amorphous form of Ga2O3, O atom (neighbours Ga at 1.87 Å (which has 4 O), Ga at 1.91 Å (4 O), Ga at 1.94 Å (4 O); 2.06 Å from the defect) at an O vacancy (charge +2; the missing O was bonded to 3 Ga; nearest metals Ga at 1.9 Å, Ga at 2.0 Å, Ga at 2.1 Å, Ga at 2.7 Å and Ga at 2.9 Å) by r2SCAN ΔSCF (remark: not checked against measurements; a learned potential made the glass; without the cell's charged background, about 0.2 eV higher per unit of positive charge) => core-level O 1s binding-energy shift (relative to its element's mean in the defect-free film) 0.80 eV
a single Nb adatom on Mo(110) by transition-state theory on r2SCAN+rVV10 (remark: this method missed its lab check on barriers) => rate per path of hopping in the easiest direction (25 °C) 37000 s⁻¹, rate per path of hopping in the easiest direction (100 °C) 1.3e+06 s⁻¹, rate per path of hopping in the easiest direction (250 °C) 7.2e+07 s⁻¹, rate per path of hopping in the easiest direction (400 °C) 6.8e+08 s⁻¹
a-InGaZnO4 obtained at a quenching rate of 3 K ps⁻¹, O atom (bonded to 1 In, 2 Ga and 1 Zn; 3.07 Å from the defect) at an O vacancy holding one H (charge +1; as H on metal; the missing O was bonded to 3 In and 1 Zn; nearest metals In at 2.1 Å, In at 2.1 Å, In at 2.5 Å, Zn at 2.7 Å and Ga at 3.1 Å) by r²SCAN (remark: such values missed their lab check; a learned potential made the glass) => quadrupole coupling C_Q of ¹⁷O -2.48 MHz, field-gradient asymmetry η 0.83
amorphous HfO2 film surface with an areal OH density of 6.7/nm², reaction O-H* + HfCpCl3 → O-HfCl3* + CpH (HfCpCl3 = trichloro(cyclopentadienyl)hafnium) at a full inhibitor layer of bis(dimethylamino)dimethylsilane (bound by SiMe2(NMe2)2 + H* → SiC4H12N* + C2H7N; 1.7 per nm²), less one molecule per cell,, 1.19 nm² periodic slab model by ωB97M-V//r2SCAN+rVV10 (remark: not checked against measurements; a higher saddle may lie on the way; an unconfirmed saddle; one patch of a glass that a learned potential made; other bonds change too) => transition-state energy (relative to the separated reactants) -1.09 eV, activation barrier (from the adsorbed state) 0.34 eV, shift of the transition-state energy by the inhibitor (inhibited less uninhibited surface, each at its best site) 0.04 eV
diamond cubic Si, Gd_Si by HSE06 => distance from the Gd atom to its nearest neighbour, Si (charge +1) 2.71 Å, displacement of the Gd atom from the lattice site (charge +1) 1.05 Å, distance from the Gd atom to its nearest neighbour, Si (charge 0) 2.71 Å, displacement of the Gd atom from the lattice site (charge 0) 1.05 Å, distance from the Gd atom to its nearest neighbour, Si (charge -1) 2.73 Å, displacement of the Gd atom from the lattice site (charge -1) 1.03 Å
α-cristobalite SiO2(101) surface with 4.9 single silanol groups per nm², N atom (in C16H41N4Nb; bonded to C and Nb) of reacted Nb(NtBu)(NEt2)3 (turned into C16H41N4Nb (with H2 from the slab, on O)), coverage 0.61 × 10¹⁴ cm⁻² by HSE06 ΔSCF on r2SCAN+rVV10 geometries (remark: not checked against measurements; other products may be lower) => core-level N 1s binding-energy shift (relative to N bonded to C and Nb in gaseous Nb(NtBu)(NEt2)3) 1.48 eV
bare Ru(0001) slab, reaction RuO4 → RuO3* + O* at a full inhibitor layer of bis(dimethylamino)dimethylsilane (bound by SiMe2(NMe2)2 → SiC6H17N2* + ½ H2; 1.9 per nm²), less one molecule per cell,, A = 1.57 nm², P = 10 Pa by transition-state theory on rev-vdW-DF2//r2SCAN+rVV10 (remark: not checked against measurements; an unconfirmed saddle; its electronic state is in doubt; with estimated vibrations) => log10 of the net rate per site in s⁻¹, ignoring competing reactions (150 °C) 4.3, log10 of the net rate per site in s⁻¹, ignoring competing reactions (250 °C) 4.3, log10 of the net rate per site in s⁻¹, ignoring competing reactions (350 °C) 4.2
amorphous Al2O3 film surface with an areal OH density of 7.2/nm², reaction [C4H9O3P]H* + Ru(EtCp)2 → [C4H9O3P]Ru(EtCp)* + EtCpH (Ru(EtCp)2 = bis(ethylcyclopentadienyl)ruthenium) at a full inhibitor layer of butylphosphonic acid (bound by BuPO3H2 + OH* → PC4H10O3* + H2O; 5.4 per nm²), less one molecule per cell,, 1.11 nm² periodic slab model by rev-vdW-DF2//r2SCAN+rVV10 (remark: not checked against measurements; one patch of a glass that a learned potential made; the reference layer relaxed to a lower form; the slab has a lower form) => transition-state energy (relative to the separated reactants) 1.59 eV, activation barrier (from the adsorbed state) 2.33 eV, reaction energy (from the separated reactants to the adsorbed products) 0.80 eV, reaction energy (from the separated reactants to the separated products) 1.46 eV
α-AlF3 (R-3c), interstitial N by DD-RSH-CAM (remark: the guest may have taken a host atom's site) => distance from the N atom to its nearest neighbour, F (charge +3) 1.32 Å, distance from the N atom to its nearest neighbour, Al (charge -3) 1.78 Å
hydroxylated wurtzite ZnO(0001), with 5.6 bridging OH per nm², reaction OH* + EtSH → SEt* + H2O (surface group's replacement), 1.08 nm² cell by RPBE//r2SCAN+rVV10 (remark: not checked against measurements; the polar slab has an unscreened field) => adsorption energy before reaction (negative if bound) 0.27 eV
the gas-phase dissociative electron attachment e⁻ + Ga(SiMe3)Cl2 → Ga(SiMe3)Cl⁻ + Cl by PBE0-D3(BJ)//ωB97X-D3(BJ) (remark: not checked against measurements) => thermochemical threshold energy at 0 K 2.64 eV
4H-SiC, Ag_i by r2SCAN with HSE06 band edges + a hydrogenic model with r2SCAN's band mass (remark: a lower state may be missing; less sure for a partly filled d or f shell; the host's gap may be too narrow) => transition level above valence band (+1/0) 3.09 eV, transition level below conduction band (+1/0) 0.05 eV
cyclo[C(CH2CH3)(SiI2)CHCHCHCH](ads) on NiSi(111), Ni/Si-terminated by RPBE//rev-vdW-DF2 (remark: the same calculation in rev-vdW-DF2 missed its lab check) => formation energy (against CH4(g), SiH4(g), HI(g) and H2(g)) 6.41 eV
gas-phase reaction Co(acac)3 → Co(acac)2 + acac, acac: acetylacetonate by ωB97M(2)//PBE0-D3(BJ) (remark: not checked against measurements) => reaction enthalpy at 298 K 255.8 kJ/mol
(0001)-oriented β-Si3N4 with 6.0 NH2 and 6.0 NH surface species per nm², gain peak (mostly the scissor of NH2 bonded to two Si) in the infrared difference spectrum (after less before, reacting groups only, field normal to the surface, 20 cm-1 line width) of the step N-H* + MoF6 → N-MoF5* + HF, slab model with a cell area of 1.5 nm² by r2SCAN+rVV10 (remark: not checked against measurements; the product may have lower forms) => infrared intensity gained (per cell, as that of one line of the same height) 22 km/mol
(La, Mo) co-doped rutile TiO2 with 2 La and 1 Mo on Ti sites in 8 formula units, lowest-energy configuration found, relaxed to zero stress, space group P1, ideal rutile axes with a ≤ b, single domain at 0 K and constant strain by LDA (remark: the same calculation in r2SCAN+rVV10 missed its lab check; the rutile cell is partly reconstructed; the cell is polar, so this may be a frozen ferroelectric's response; undoped rutile TiO2 comes out much too soft) => lowest principal static permittivity 15.3, middle principal static permittivity 22.8, highest principal static permittivity 53.0
gas-phase reaction Si(CH3)3(NHSi(CH3)3) + cyclo[CH2SiH2CH2SiH2] → Si(CH3)3(CH2SiH2CH2SiH2NHSi(CH3)3), second reactant: a molecular model of a carbosilane ring of two Si; surface modeled: a low-k organosilicate by transition-state theory with Eckart tunneling on ωB97M-V//ωB97X-D3(BJ) (remark: not checked against measurements) => log10 of the rate constant in cm³ molecule⁻¹ s⁻¹ (100 °C, high-pressure limit) -39.8, log10 of the rate constant in cm³ molecule⁻¹ s⁻¹ (200 °C, high-pressure limit) -35.0, log10 of the rate constant in cm³ molecule⁻¹ s⁻¹ (300 °C, high-pressure limit) -31.8, log10 of the rate constant in cm³ molecule⁻¹ s⁻¹ (400 °C, high-pressure limit) -29.6